Simulation summary

Within rev-vdW-DF2//r2SCAN+rVV10, the reaction O-H* + ZrCl4 → O-ZrCl3* + HCl (first ligand exchange) on (OH + H)/Si(100)-(2×1) at one pair per dimer with all OH along the same edge of the row (1.18 nm² cell) (remark: not checked against measurements) is found to have an adsorption energy before reaction (negative if bound) of -1.13 eV, a reaction energy (from the separated reactants to the separated products) of -0.48 eV, a reaction energy (from the separated reactants to the adsorbed products, before desorption) of -0.65 eV and a desorption energy of the gaseous product of 0.17 eV.
The reaction O-H* + SiH3(NiPr2) → O-SiH3* + HNiPr2 (first ligand exchange) on low-cristobalite SiO₂(101) with 4.9 single silanol groups per square nanometre (1.63 nm² cell) was studied in ωB97M-V//r2SCAN+rVV10 (remark: not checked against measurements), where its adsorption energy before reaction (negative if bound) equals -0.82 eV, its reaction energy (from the separated reactants to the separated products) equals -0.74 eV, its reaction energy (from the separated reactants to the adsorbed products, before desorption) equals -1.23 eV and its desorption energy of the gaseous product equals 0.50 eV.